Simulation summary

We ran r²SCAN+rVV10 on KSr2AcTe4 [No. 10] and found that its calculated direct band gap is 1.47 eV and its calculated SOC-corrected band gap is 1.24 eV. We ran hybrid DFT (HSE06) on C6H8CuN6O8 [No. 14] and found that its calculated direct band gap is 3.83 eV. We ran DFT (r2SCAN) on SrGe2F6 [C2/c] and found that its calculated direct band gap is 4.71 eV. When CsNiHfS3 [No. 63] is calculated with hybrid DFT (HSE06), the calculated direct band gap is 1.14 eV. We ran hybrid DFT (HSE06) on orthorhombic potassium cadmium fluoride and found that its calculated direct band gap is 5.42 eV and its calculated SOC-corrected band gap is 5.41 eV. When Cs2NaCrCl6 [No. 225] is calculated with r²SCAN+U+rVV10, the calculated direct band gap is 2.81 eV. We ran hybrid DFT (HSE06) on LiLaHf2N4 [No. 63] and found that its calculated direct band gap is 1.23 eV, its calculated SOC-corrected band gap is 0.87 eV and its calculated E_g^dir (with SOC) is 1.23 eV. We ran hybrid DFT (HSE06) on 6H-zinc sulfide and found that its calculated direct band gap is 3.40 eV and its calculated SOC-corrected band gap is 3.38 eV. In experiments on ZnS (P63mc), the band gap is 3.84 eV (6H).